DFT results

Compound	Theory	Remark	Result
oxygen vacancy occupied by one hydrogen atom in low-density amorphous InGaZnO$_4$ (ρ = 5.24 g/cm³)	DD-PBE0	a learned potential made the glass; not checked against measurements	standard deviation over sites of the lowest single-hop barrier (charge +1, from H on metal to a hydroxyl) 0.29 eV; standard deviation over sites of the lowest single-hop barrier (charge +1, H moves among the metals) 0.75 eV
interstitial H in amorphous Ga-Zn-O with an Ga/Zn atomic ratio of 1/2	HISS	a learned potential made the glass; not checked against measurements; in r2SCAN it would probably ionise first at some sites	standard deviation over sites of the lowest single-hop barrier (charge -1, H moves among the metals) 0.36 eV